* TaNbC (space group P-3m1): r²SCAN total magnetic moment per atom 0.00 μB/atom
* Al1 O3 Ta1 (space group Cm, no. 8): r2SCANh total magnetic moment per atom 0.00 μB/atom
* Mo4 Pb1 Tc2 W7 (space group Cmcm, no. 63): r2SCAN+rVV10 total magnetic moment per atom 0.00 μB/atom
* Ti2Si (space group Pnma): r²SCAN (remark: the magnetic order is undecided) total magnetic moment per atom 0.00 μB/atom